DFT results

We ran GGA-PBEsol on chalcopyrite magnesium germanium arsenide and found that its calculated widest gap in the density of states around E<sub>F</sub> is 0.670 eV and its calculated energy separation between the highest filled and lowest empty states is 0.670 eV. When an antimony atom occupying a sulfur lattice site in Al<sub>2</sub>Ag<sub>2</sub>STe<sub>3</sub> in No. 5 (1-in-6 replacement) is calculated with LAK, the calculated widest gap in the density of states around E<sub>F</sub> is 1.069 eV and the calculated energy separation between the highest filled and lowest empty states is 0.533 eV.